compound; symmetry; case; theory; computed band-gap energy [eV]; experiment
Al1 O1 Ti3 (110); Cmcm, no. 63; 8.7 Å film; HSE06; 0.00; -
Mg2ZrTi; -; (110) film, about 8 Å thick, with Ag for the outermost Mg; PBEsol+DMFT; 0.00; -
Mn5 Nb4 V1 (101); P4/mmm, no. 123; 8.8 Å film; HSE06; 0.00; -
C1 S2 V2; P3̄m1, no. 164; isolated sheet, 3 layers; rMS-RPBEl; 0.00; -
Co1 Fe2 Pd3 (110); P4/mmm, no. 123; 11.2 Å film; HSE06; 0.00; -
Bi1 N4 Sb1 Zn2; Pmn2₁, no. 31; -; LDA; 0.80; -
C1 N4 Nb4 Ta1 (110); I4mm, no. 107; 4.4 Å film; HSEsol; 0.00; -
Sc3Pt2Ga3; -; (10-10) film, about 12 Å thick (on the ordered crystal's own axes), with Ni for the outermost Pt; HISS; 0.00; -
AsSCl; P3m1; -; DD-r2SCANH; 2.10; -
TaWMo; I4mm; (100) surface, 12.7 Å film; r2SCAN; 0.00; -
Ba1 Mg1 O6 Zr2; I4̄2m, no. 121; -; HSE06; 5.33; -
Hg1 I1 In1 Te1; P3m1, no. 156; -; RS-DDH; 1.52; -
Co2 Nb1; P6₃/mmc, no. 194; -; HSE06; 0.00; Co2 Nb1 (MgCu2 type, Fd-3m): band gap 0 eV (a metal, no gap)
Pd4 V1 W1 (110); P4/mmm, no. 123; 3.9 Å film; PBEsol; 0.00; -
Cu2 Pt1 (001); I4₁/amd, no. 141; 22.3 Å film; HSE12s; 0.00; -
Al3 Ni1 Pt1 Rh1; I4/mmm, no. 139; -; HSE06; 0.00; -
In3 Rh7 (100); C2/m, no. 12; 13.7 Å film; HSE06; 0.00; -
Ta8VMo3; I4mm; -; optB88-vdW; 0.00; -
Br2 Cl2 Cu1 In1 Tl1; Cmcm, no. 63; -; HSE06; 0.00; -
Al1 As1 In1 Sb1 (100); Pmn2₁, no. 31; 15.1 Å film; HSE06; 1.57; -
matlockite-type TbOCl (100); -; 3.9 Å film; r2SCAN; 1.27; -
Al2TeSe4; I4/m; -; PBEsol; 1.39; -
Ag3 La5 (110); P4/mmm, no. 123; 10.6 Å film; HSEsol; 0.00; -
Ag3Ga2; R-3; -; HISS; 0.00; -